Simulation summary

Co2Pt2IrAl (P4mm), lattice parameters set to Co2Pt2NiAl values by LDA → net moment 0.53 μB per atom